First-principles data

defect complex of an oxygen vacancy and an added nitrogen atom near the a-HfO2/a-In2O3 heterointerface, at a depth of 2.0 Å in amorphous HfO2 from interface 1; TASK (remark: one site in one model; shallow levels aren't counted; the passivant doesn't stay bonded at the defect; the defect moves or rebonds away from this site; includes a wider rearrangement of the stack; a more oxidized form may be more stable); thermodynamically stable charge state with EF at the valence band maximum of amorphous In2O3: 5 e; stable defect charge for the Fermi level at the bottom of the conduction band of amorphous In2O3: -1 e